DFT results

With r2SCAN+rVV10, we obtain for AgMn2InSe4 (I-42m) an Ag-projected mean phonon frequency of 75 1/cm, a Mn-projected mean phonon frequency of 161 1/cm, an In-projected mean phonon frequency of 124 1/cm and a Se-projected mean phonon frequency of 146 1/cm.
Calculations on TiRu3O8 (Immm) with r2SCAN yield a centroid of the phonon DOS of 392 1/cm, a Debye characteristic temperature from the first moment of the phonon spectrum of 752 K, a largest phonon band gap of 9 1/cm, a ZPVE of 72.9 meV per atom and a specific heat at constant volume at 298 K of 0.459 J g⁻¹ K⁻¹.
With r2SCAN, we obtain for MnPdGe (P-62m) a Mn-projected mean phonon frequency of 143 1/cm, a Pd-projected mean phonon frequency of 121 1/cm and a Ge-projected mean phonon frequency of 173 1/cm.
Calculations on pyrite-type RuS2 (Pa-3) with r2SCAN yield a Ru-projected mean phonon frequency of 221 1/cm and a S-projected mean phonon frequency of 348 1/cm.
With r2SCAN, we obtain for SrSbF7 (P-1) a Sr-projected mean phonon frequency of 134 1/cm, a Sb-projected mean phonon frequency of 250 1/cm and a F-projected mean phonon frequency of 307 1/cm.
With r2SCAN, we obtain for Fe15Ni (Pm-3m) a Fe-projected mean phonon frequency of 223 1/cm and a Ni-projected mean phonon frequency of 210 1/cm.
With r2SCAN+rVV10, we obtain for Na6MnSe4 (P63mc) a Na-projected mean phonon frequency of 150 1/cm, a Mn-projected mean phonon frequency of 174 1/cm and a Se-projected mean phonon frequency of 115 1/cm.
Calculations on Ag2HgGeTe3S (Cm) with r2SCAN+rVV10 yield an Ag-projected mean phonon frequency of 76 1/cm, a Hg-projected mean phonon frequency of 55 1/cm, a Ge-projected mean phonon frequency of 180 1/cm, a Te-projected mean phonon frequency of 108 1/cm and a S-projected mean phonon frequency of 237 1/cm.
With r2SCAN, we obtain for Li2RuF6 (P42/mnm) a Li-projected mean phonon frequency of 336 1/cm, a Ru-projected mean phonon frequency of 273 1/cm and a F-projected mean phonon frequency of 318 1/cm.
With r2SCAN+U, we obtain for Cu2ScCrO4 (P-3m1) a Cu-projected mean phonon frequency of 159 1/cm, a Sc-projected mean phonon frequency of 294 1/cm, a Cr-projected mean phonon frequency of 300 1/cm and an O-projected mean phonon frequency of 483 1/cm.
With r2SCAN, we obtain for PdInF6 (P-1) a Pd-projected mean phonon frequency of 227 1/cm, an In-projected mean phonon frequency of 174 1/cm and a F-projected mean phonon frequency of 294 1/cm.
Calculations on Ba2TaO4 (I4/mmm) with r2SCAN yield a Ba-projected mean phonon frequency of 102 1/cm, a Ta-projected mean phonon frequency of 171 1/cm and an O-projected mean phonon frequency of 364 1/cm.
With r2SCAN, we obtain for Ti2Sn3O10 (Cmm2) a Ti-projected mean phonon frequency of 283 1/cm, a Sn-projected mean phonon frequency of 209 1/cm and an O-projected mean phonon frequency of 455 1/cm.
Calculations on Rb2CrF6 (Fm-3m) with r2SCAN+U yield a Rb-projected mean phonon frequency of 76 1/cm, a Cr-projected mean phonon frequency of 377 1/cm and a F-projected mean phonon frequency of 280 1/cm.
Calculations on manganese(II) carbodiimide (MnCN2) (R-3m) with r2SCAN yield a Mn-projected mean phonon frequency of 175 1/cm, a C-projected mean phonon frequency of 847 1/cm and a N-projected mean phonon frequency of 563 1/cm.
With r2SCAN+rVV10, we obtain for SrLa2Te4 (I-42d) a Sr-projected mean phonon frequency of 105 1/cm, a La-projected mean phonon frequency of 95 1/cm and a Te-projected mean phonon frequency of 96 1/cm.